DFT results

Y2SiO5(10-1)/HfGeO4(112) by r2SCAN+rVV10 -> work of separation W_sep 1.62 J/m^2, d_min (film–substrate) 1.83 angstrom, interface dipole -1.84 eV
ThTe(111)/TiO2(101) [P42/mnm] by r2SCAN+rVV10 (remark: this method failed a lab check: work of separation) -> work of separation W_sep 2.75 J/m^2
P6/mmm LaGa2(0001) on Fm-3m Al(111), fit 2 by r2SCAN+rVV10 -> work of separation W_sep 2.13 J/m^2, d_min (film–substrate) 3.07 angstrom, contact potential Vc -0.707 eV
Pnma ZrGe(010) on Pnma HfSi(001), fit 3 by r2SCAN+rVV10 -> work of separation W_sep 2.49 J/m^2, d_min (film–substrate) 2.36 angstrom, contact potential Vc -0.270 eV
ZrB2(0001)/YFeO3(110) by r2SCAN+rVV10 (remark: this method failed a lab check: work of separation) -> work of separation W_sep 3.41 J/m^2
F-43m GaP(100) on R-3 La4Ti3O12(10-14) by r2SCAN+rVV10 -> work of separation W_sep 1.19 J/m^2, d_min (film–substrate) 1.86 angstrom, interface dipole 1.78 eV
DyH2(111)/VB(010) by r2SCAN+rVV10 -> work of separation W_sep 2.98 J/m^2, d_min (film–substrate) 1.76 angstrom, contact potential Vc -0.847 eV
HfS2(0001)/ZnPdF6(0001) by r2SCAN+rVV10 -> work of separation W_sep 0.294 J/m^2, d_min (film–substrate) 2.89 angstrom, interface dipole -1.60 eV
hexagonal Co(0001)/Cs(111) by r2SCAN+rVV10 -> work of separation W_sep 1.13 J/m^2, d_min (film–substrate) 3.19 angstrom, contact potential Vc 2.96 eV
Nb3Si2(100)/Zr5Al3C(10-10) by r2SCAN+rVV10 -> work of separation W_sep 3.33 J/m^2, d_min (film–substrate) 2.38 angstrom, contact potential Vc -1.22 eV
Au(100)/monoclinic Al2O3(100) by r2SCAN+rVV10 (remark: this method failed a lab check: work of separation) -> work of separation W_sep 0.599 J/m^2
P63/mmc MnBi(10-10) on Pa-3 CuS2(110) by r2SCAN+rVV10 -> work of separation W_sep 1.74 J/m^2, d_min (film–substrate) 2.25 angstrom, contact potential Vc -1.02 eV